Compound	Space group	System	Theory	Remark	Result
MoO₂ adsorbed on C-precovered Mo(110) with 7.1 C atoms per nm²	-	surface cell area 1.12 nm²	r2SCAN+rVV10//rev-vdW-DF2	the same calculation in rev-vdW-DF2 missed its lab check on clean surfaces; the surface itself rearranges; the layer rearranges into a higher form than its reference, and a lower one may exist; the layer has a lower arrangement that the search missed; the search may have missed a lower arrangement of the layer; may include a further rebuilding of the surface	adsorbate binding energy (negative = attractive) -7.60 eV
wurtzite AlN with In on 41.7% of the cation sites	-	stress-free, one quasi-random Al28In20N48 cell	PBEsol	the same calculation in r2SCAN+rVV10 missed its lab check	high-frequency dielectric constant perpendicular to the c axis 5.76; extraordinary component of the high-frequency dielectric tensor, E ∥ c 6.06
α-In₂Se₃ bilayer with inward-facing fourfold-coordinated sides along the AcBbA BcCaB → AcBbA CaAbC sliding path	-	under 0.5 GPa of vertical compressive stress, atomic planes lettered upward, capitals mark anions	rev-vdW-DF2	not checked against measurements; a layer's own planes slip at some shifts, so it may keep its form only by symmetry	lattice parameter fixed to that of the isolated monolayer 4.057 angstrom; change in electrostatic potential difference across the slab (vacuum above minus vacuum below) 25.4 mV; switchable 2D sheet polarization (half the size of the change in dipole per area normal to the plane) 0.113 pC/m
β-phase Si₃N₄ (0001) surface with areal densities of 6.0 NH₂/nm² and 6.0 NH/nm²	-	band of the Si-N stretch of NH2 bonded to Si (mixed with the motion of the slab's own bonds; 2 modes per cell) at the reacting site before the step N-H* + Hf(MeCp)2Me(OMe) → N-Hf(MeCp)2(OMe)* + CH4, cell area 1.5 nm²	PBEsol	such values missed their lab check in r2SCAN+rVV10	intensity-weighted average harmonic wavenumber 827 cm^-1
TiNF₃* + H* → TiNF₂* + HF* on TiN(100) (N/Ti termination)	-	-	rev-vdW-DF2	freeing the products takes more than this barrier; a reactant or product has no intact minimum	d(Ti–F) at the transition state for the bond being cleaved 3.58 angstrom; d(F–H) at the transition state for the incipient bond 0.99 angstrom; magnitude of the imaginary frequency at the transition state in the rigid-slab approximation 68 cm^-1; total net Bader charge of the adsorbed species in the TS geometry -0.88 e; change in forward activation energy on including zero-point energy 0.08 eV
Ru_3/m-ZrO₂(1̄11) (clean surface)	-	lowest-energy geometry found, no chemical reaction with the support	rev-vdW-DF2	the same calculation in r2SCAN+rVV10 missed its lab check; rests on an intact structure that is metastable against reacting with the surface; the flat form isn't level	binding energy per atom relative to isolated adatoms (positive = bound) 1.04 eV; E_detach (one atom to an isolated adatom) 1.79 eV
cubic CaF₂	Fm3̄m, no. 225	F vacancy defect adjacent to a Ca vacancy defect (VF–VCa), ground-state structure at each charge state q	HSE06	the supercell may bias an open shell's anisotropy; not checked against measurements	minimum principal component of the elastic dipole tensor for q = 0 (positive = expansive) 0.0 eV; intermediate eigenvalue of the elastic dipole tensor in charge state 0 (positive for lattice expansion) 3.8 eV; highest principal component of the elastic dipole tensor, P_max (charge state 0, positive for expansion of the host) 5.5 eV
perovskite-type SrHfO₃ with 2 Ta on the Hf sublattice and 1 vacancy on the Sr sublattice per 8 formula units	-	lowest-energy configuration found, zero stress, space group P1, pseudocubic axes a ≤ b ≤ c, single-domain response at 0 K and constant strain	PBEsol	not checked against measurements; the cell is polar, so this may be a frozen ferroelectric's response	large-signal permittivity along b over ±1 MV/cm 38.7; field-induced polarization at 1 MV/cm along the b axis, for the stiffer field polarity 3.33 μC/cm²; W_st (1 MV/cm, E ∥ b, stiffer sense) 1.66 J/cm³; ΔP_b from 0 to 1 MV/cm (E ∥ b, softer sense) 3.35 μC/cm²; W_st (1 MV/cm, E ∥ b, softer sense) 1.68 J/cm³
tetragonal P42/nmc Hf₀.₅Zr₀.₅O₂ with Ba substituting 3.12% of the cation sites and charge-compensating vacancies on 1.56% of the O sites	-	coherent with the (111) plane of the polar phase at +2% biaxial strain, in its own most stable orientation, one SQS supercell (Zr₁₆Hf₁₅BaO₆₃)	r2SCAN+rVV10	the tetragonal cell is distorted, and is tetragonal only on average	density (ρ) 7.971 g/cm^3; effective polar phonon frequency ω_eff 252 cm^-1
gas-phase ion-pair formation e⁻ + SiH(OMe) → Si(OMe)⁺ + H⁻ + e⁻	-	-	CCSD(T)//ωB97X-D3(BJ)	not checked against measurements	thermodynamic threshold energy at 0 K 8.67 eV
loss of one Cl atom from adsorbed SiClI to the surface, forming SiI* and Cl*, on Si-terminated WSi₂(112) in the tetragonal phase	-	-	harmonic transition-state theory on rev-vdW-DF2	this method missed its lab check on barriers	log10 k_fwd (s⁻¹) at 200 °C 9.5; log10 k_fwd (s⁻¹) at 300 °C 10.0; log10 k_fwd (s⁻¹) at 400 °C 10.4; lg(k_rev/s⁻¹) at 300 °C, site-normalised, unit coverages 7.2
the gas-phase reaction Hf(NiPr2)(OMe)3 → Hf(NHiPr)(OMe)3 + propene	-	-	ωB97M(2)//PBE0-D3(BJ)	not checked against measurements	ΔH‡ (298 K), one step 282.9 kJ/mol
the gas-phase ligand exchange WCl6 + SiH(CH3)3 → WHCl5 + SiCl(CH3)3	-	-	ωB97M-V//ωB97X-D3(BJ)	-	κ_Eckart (highest TS, 100 °C) 1; κ_Eckart (highest TS, 200 °C) 1; κ_Eckart (highest TS, 300 °C) 1; κ_Eckart (highest TS, 400 °C) 1
acetone adsorbed on hydroxylated anatase TiO2(001), with 4.7 terminal OH per nm²	-	coverage 0.78 per nm², intact	ωB97M-V//r2SCAN+rVV10	not checked against measurements; the real surface's reconstruction is left out; at best metastable, as a reacted form is lower in r2SCAN+rVV10	electronic adsorption energy ΔE_ads, exothermic negative -0.68 eV
O vacancy near the interface of SiO2 on relaxed Si0.25Ge0.75(001)	-	0.1 Å into the Si0.25Ge0.75 from interface 1, total charge 0, reaction: Si-Si + H2 → Si-H + H-Si	HSE06	one path at one site in one model; the reactants have a lower arrangement; not checked against measurements	ΔE‡ (forward) 1.60 eV; energy of the final state relative to the initial state -0.14 eV
antipolar o-ZrO₂ (Pbca) with 3.12% Cd cation substitution compensated by 1.56% vacancies on the O sublattice	-	fully relaxed Zr₃₁CdO₆₃ supercell, one special quasi-random structure	PBEsol	not checked against measurements	min(a_pc, b_pc, c_pc) 5.023 angstrom; intermediate-length cell edge in the pseudocubic setting 5.091 angstrom; longest edge of the pseudocubic cell 5.251 angstrom